{"compound": "C2H8BiGeNS4", "space_group": "P21", "method": "r²SCAN+rVV10", "electrons per atom (filled shells, N 2p)": 3.1, "band centre from the valence band top (filled shells, N 2p) [eV]": -7.87, "electrons per atom (filled shells, H 1s)": 0.6, "band centre from the valence band top (filled shells, H 1s) [eV]": -5.86, "electrons per atom (filled shells, Bi 6s)": 2.0, "band centre from the valence band top (filled shells, Bi 6s) [eV]": -9.51}